First-principles data

tetragonal PaAgSbN in P4/nmm, #129; r2SCAN; states at the Fermi level: 0.091 per eV per atom
orthorhombic AgCu$_5$S$_4$ in Pmmn, #59; r2SCAN; states at the Fermi level: 0.43 per eV per atom
tetragonal Hf$_4$RhIn in P4/mmm, #123; r2SCAN; states at the Fermi level: 0.57 per eV per atom
cubic CuAuZnAl in F-43m, #216; r2SCAN; states at the Fermi level: 0.18 per eV per atom
1T-zirconium ditelluride; r2SCAN+rVV10; states at the Fermi level: 0.20 per eV per atom
orthorhombic Rh$_5$AuZn$_6$ in Immm, #71; r2SCAN; states at the Fermi level: 0.37 per eV per atom
trigonal InRhIrO$_6$ in P-31c, #163; r2SCAN; states at the Fermi level: 0.21 per eV per atom
hexagonal Sc$_5$Au$_3$ in P6$_3$/mcm, #193; r2SCAN; states at the Fermi level: 1.31 per eV per atom
cubic ZrCoPdIn in F-43m, #216; r2SCAN; states at the Fermi level: 0.34 per eV per atom
ScMgGe2 in P4/mmm; r2SCAN; states at the Fermi level: 0.48 per eV per atom
monoclinic Ca$_3$PtAu in P2$_1$/c, #14; r2SCAN; states at the Fermi level: 0.50 per eV per atom
triclinic PtCu$_7$Zn$_4$ in P-1, #2; r2SCAN; states at the Fermi level: 0.30 per eV per atom
hexagonal ZnZr$_4$N$_2$S in P-6m2, #187; r2SCAN; states at the Fermi level: 0.30 per eV per atom
orthorhombic YbNi$_4$Ga in Cmmm, #65; r2SCAN; states at the Fermi level: 1.18 per eV per atom
monoclinic Sr$_4$RhAg$_2$ in C2/m, #12; r2SCAN; states at the Fermi level: 0.56 per eV per atom
orthorhombic BaPtBiSb in Cmcm, #63; r2SCAN+rVV10; states at the Fermi level: 0.35 per eV per atom
cubic Sc$_4$NiGa$_{12}$ in Im-3m, #229; r2SCAN; states at the Fermi level: 0.23 per eV per atom
tetragonal Y$_2$MgIn in P4/mmm, #123; r2SCAN; states at the Fermi level: 0.69 per eV per atom
orthorhombic YPd in Pnma, #62; r2SCAN; states at the Fermi level: 0.66 per eV per atom
Ca2Cu3 in Cmce; r2SCAN; states at the Fermi level: 0.48 per eV per atom
Mg3CoAl3Si2 in P-62m; r2SCAN; states at the Fermi level: 0.23 per eV per atom
orthorhombic Y$_{10}$Si$_{17}$ in Imm2, #44; r2SCAN; states at the Fermi level: 0.20 per eV per atom
orthorhombic ScNi$_4$Ga in Cmmm, #65; r2SCAN; states at the Fermi level: 0.54 per eV per atom
orthorhombic Sr$_5$Ti$_4$MoO$_{15}$ in Cmmm, #65; r2SCAN+U; states at the Fermi level: 0.027 per eV per atom